Simulation summary

optB88-vdW predicts that Co4Ir5(110) surface in #139 (11.0 Å thin film) (remark: not the ground state) has a density of states within about 0.2 eV of the Fermi level of 1.770 states/eV per atom, a spin polarisation near the Fermi level of -15.23 % and a largest spin moment on one atom of 1.539 μB.

PBEsol gives Hg_Al (4-fold site) in Al2Ca2O5 in #46 (1 of 8 replaced) (remark: doubtful: the moment doesn't fit the electron count, so bands are partly filled on this k-mesh) a net spin moment of the cell of 0.778 μB and a largest spin moment on one atom of 0.095 μB.

PBEsol predicts that the (100) surface of SrGeOSe2 in P212121 (9.3 Å film) has an electron affinity of 3.7 eV.

PBEsol gives a thin film exposing the (110) face of AgTi4Zn (~8 Å thick, outermost Ag replaced by Au) a density of states within about 0.2 eV of the Fermi level of 0.979 states/eV per atom, a spin polarisation near the Fermi level of 11.34 % and a largest spin moment on one atom of 0.842 μB.

TASK predicts that a neutral Zr vacancy (site 1 of 2) in Zr4N5 in C2/m (27-atom cell) has a density of states within about 0.4 eV of the Fermi level of 0.346 states/eV per atom.

r2SCAN predicts that HgK2Te2 in #12 has a calculated smallest direct gap of 2.064 eV.

r2SCAN predicts that neutral V_In (site 1 of 4) in ordered InP0.75Sb0.25 in #1 (calculated in a cell of 32 atoms) has a net spin moment of the cell of 1 μB and a largest spin moment on one atom of 0.174 μB.

r2SCAN gives In substituting for Au in BaAu3Ga2 in P6/mmm (1 in 18) a lattice constant a of 6.184 Å, a lattice constant c of 3.971 Å, a mean distance from the doped site to its 4 nearest neighbours of 2.865 Å and a change in volume per atom of 0.775 %.

HSE06 predicts that the (101) surface of WRu3Si2 in P4/mmm (11.0 Å film) has a calculated band gap of 0.0 eV.

r2SCAN+rVV10 predicts that Sb_Te (next to 1 Hg and 3 Zn) in HgSeTe3Zn3 in #156 (1 of 12 replaced) has a substitution energy of 1.1 eV.

rev-vdW-DF2 gives Ir_Si in NiSi2 in #225 (1 of 16 replaced) (remark: doubtful: it includes the strain energy of another functional's geometry) a substitution energy of 0.3 eV.

HSE06 gives B2CoMn in #26 a density of states within about 0.4 eV of the Fermi level of 0.210 states/eV per atom, a spin polarisation near the Fermi level of 13.60 % and a largest spin moment on one atom of 3.067 μB.

SevenNet-0 (machine-learned potential) gives Ga3GeLa3(010) surface in #44 (8.8 Å thin film) a surface energy of 0.8 J/m2.

PBEsol predicts that the (110) surface of SrCa3Ge2 in Pmc21 (8.5 Å film) has an electron affinity of 2.4 eV.

PBEsol predicts that Ti_Pt (site 2 of 2) in FePt3 in #123 (1 of 24 replaced) has a density of states within about 0.4 eV of the Fermi level of 0.880 states/eV per atom, a spin polarisation near the Fermi level of 0.94 %, a net spin moment of the cell of 0.600 μB and a largest spin moment on one atom of 3.262 μB.

PBEsol gives neutral V_Al (site 2 of 4) in Al9MoPtW in #149 (relative to the pure elements, supercell of 36 atoms) a defect formation energy of 1.5 eV.